Computed values

## α-quartz silicon(IV) oxide, complex formed by C substituting for Si and a Si vacancy defect, charge -3, spin 1/2, about C1 symmetry, nucleus: O with 1 Si at 1.60 Å, with the most spin
r²SCAN on HSE06 geometries results
remark: HSE06, which gave the structure, may spread the hole too far; in a test radical the isotropic part was over 25% off the all-electron value
isotropic ¹⁷O HFCC: -113 MHz
axial component of the ¹⁷O hyperfine tensor, (A∥ − A_iso)/2: -89.4 MHz

## amorphous mixed oxide of indium, gallium and zinc in the atomic proportions 3:2:1, O atom (bonded to 1 In, 1 Ga and 1 Zn at 1.84 to 2.11 Å), defect-free, quenched sample 1
LAK on r²SCAN geometries results
remark: such values missed their lab check; a learned potential made the glass
¹⁷O quadrupole coupling C_Q (eQV_zz/h): 3.98 MHz

## Pca21-phase ZrO₂ doped with 6.25% Y and 3.12% Si (cation-site basis) and containing 1.56% compensating O vacancies (O-site basis), stress-free, one quasi-random Zr29Y2SiO63 cell, uniform polarization reversal through the tetragonal structure
HSE06 on r²SCAN+rVV10 geometries results
calculated energy gap (at the transition state): 5.1 eV

## isolated neutral He–Sr atom pair, lowest electronic state found, relative to the separate atoms
scalar-relativistic LDA results
remark: not checked against measurements
interaction energy at a separation of 1.3 Å: 8.294 eV
interaction energy at a separation of 1.4 Å: 5.765 eV
interaction energy at a separation of 1.5 Å: 4.009 eV
interaction energy at a separation of 1.6 Å: 2.802 eV
interaction energy at a separation of 1.8 Å: 1.427 eV
interaction energy at a separation of 2 Å: 0.802 eV

## the gas-phase ion-pair formation e⁻ + CrO2H(OiPr) → Cr(O)H(OiPr)⁺ + O⁻ + e⁻
ωB97M-V//ωB97X-D3(BJ) results
remark: not checked against measurements; the double hybrid and the other functionals disagree
0 K thermochemical threshold energy: 11.80 eV

## vacancy of oxygen at the 180-degree domain wall on (110) in polar orthorhombic (Pca21) Hf₀.₅Zr₀.₅O₂, with the tetragonal pattern reversed and the polar layers in register, cations ordered in planes that alternate along c, charge 0, defect at (0.25, 0.25, 0.25) of the non-polar parent's cell, 4-fold O site, one defect per 74 Å² of wall, wall moving with oxygen crossing the cation plane
r²SCAN+rVV10 results
remark: not checked against measurements; depends on the cell's width
activation energy for the domain wall to step through the defect (easier direction): 0.207 eV
Ea for the wall step through the defect, harder direction: 0.270 eV
highest overall energy barrier for domain-wall motion past the defect in the easier direction: 0.284 eV
highest overall energy barrier for domain-wall motion past the defect in the harder direction: 0.314 eV
intrinsic domain-wall motion barrier (no defect) for the same wall area: 0.245 eV

## clean TiN(100) surface, reaction [C2H3O2]* + WF6 → F* + [C2H3O2]WF5* at a full inhibitor layer of acetic acid (bound by AcOH → C2H3O2* + ½ H2; 5.6 per nm²), 1.78 nm² cell, gas at 10 Pa
transition-state theory on optB88-vdW//r²SCAN+rVV10 results
remark: not checked against measurements; an unconfirmed saddle; its electronic state is in doubt; the adsorbed precursor is ionized, so this holds only at about one per cell; the product can fall back, so it assumes a further step that takes 1 s; with estimated vibrations
log₁₀ of the net reaction rate per surface site (s⁻¹) at 250 °C, side reactions ignored: -7.6
log₁₀ of the net reaction rate per surface site (s⁻¹) at 400 °C, side reactions ignored: -8.8
log₁₀ of the net reaction rate per surface site (s⁻¹) at 550 °C, side reactions ignored: -9.5

## gaseous NiF3, name: nickel trifluoride
r²SCAN-D4//ωB97X-D3(BJ) results
remark: not checked against measurements; the double hybrid and the other functionals disagree; not a one-electron transition, so may not be a spectrum's first strong band
vertical ionization energy: 12.54 eV

## O at an interstitial site in low-density amorphous InGaZnO₄, ρ = 4.75 g cm⁻³, at a site where it rests at charge 0 as a peroxide ion, with O bonded to Zn at 1.96 Å, Ga at 2.13 Å, and O bonded to Zn at 2.02 Å, In at 2.16 Å
HISS results
remark: a learned potential made the glass; not checked against measurements, and a related check on crystals missed; a single hole may be bound too weakly; one site in one model
effective correlation energy U: 0.04 eV

## reaction Ru(C6H6)(chd)(g) + 5 H2(g) → Ru(s) + 6 C2H4(g), chd: 1,3-cyclohexadiene
r²SCAN+rVV10//rev-vdW-DF2 results
remark: this method missed its lab check, putting depositions too far uphill
ΔE_elec of reaction: 0.27 eV
reaction Gibbs energy at 200 °C with all gaseous species at partial pressures of 1 bar: -0.21 eV
reaction Gibbs energy at 300 °C with all gaseous species at partial pressures of 1 bar: -0.43 eV
reaction Gibbs energy at 400 °C with all gaseous species at partial pressures of 1 bar: -0.63 eV

## gaseous CoCp(CNMe), name: (cyclopentadienyl)(methyl isocyanide)cobalt
binary-encounter-Bethe (BEB) theory on Hartree-Fock orbitals with an ωB97M-V threshold results
remark: not checked against measurements; Hartree-Fock's electronic state may differ from DFT's
maximum total electron ionization cross section σ_max: 19.8 Å²
incident electron energy at maximum ionization cross section: 79 eV

## glassy Ga₂O₃, O atom (bonded to 3 Ga; to 4 Ga without the defect; 3.52 Å from the defect) at interstitial H (charge -1; as a hydroxyl; nearest metals Ga at 2.0 Å, Ga at 2.5 Å, Ga at 2.5 Å, Ga at 3.1 Å and Ga at 3.7 Å)
HSE06 on r²SCAN geometries results
remark: such values missed their lab check; a learned potential made the glass; metals trap two of the electrons, and in HSE06 such forms are almost never as stable as charge +1
¹⁷O quadrupole coupling C_Q (eQV_zz/h): 3.97 MHz